First-principles data

Q: What does DD-RSH-CAM give for O6PtY2Zn in R-3, rhombohedral?
A: The calculated band gap is 4.8 eV.

Task: estimate the r²SCAN+rVV10 result for Co2HfSi2 in I4/mmm, tetragonal ([110] axis strained uniaxially by +1%).
Answer: calculated band gap 0.0 eV

Task: estimate the GGA-PBEsol result for Hf4Ni3Zn in P4/mmm, tetragonal.
Answer: lowest optical phonon frequency at Γ (imaginary shown as negative) 40.16 cm⁻¹

Q: What does GGA-PBEsol give for YScGaN3 in Imm2 (at 10 GPa)?
A: The directional harmonic mean hole mass ⟨1/m_h*⟩⁻¹ is 0.459 m_0.